compound; symmetry; system; method; electron affinity χ [eV]
(11-20) ordered Ga0.5Al0.5Sb surface; R3m, No. 160; film 8.7 angstroms in thickness; PBE; 3.86